formula  system  method  remark  Hf 4f7/2 BE (vs. E_vac of the adsorbate-free surface, one-point calibration to experiment) [eV]
pristine (-111) facet of m-HfO2  surface Hf atom (bonded to 6 O, and to O of the adsorbate; 1.4 Å below the adsorbate-free surface's top heavy atom; one of 2 alike) beside reacted EtCOOH (split into C3H5O2 (on Hf) and H (on O)), adsorption density 0.76 nm⁻²  PBEsol ΔSCF on r2SCAN+rVV10 geometries  its lab check passed, but had no case like this; its calibration, in a metal, may not carry over; other products may be lower; less sure for a transition metal in a compound  21.22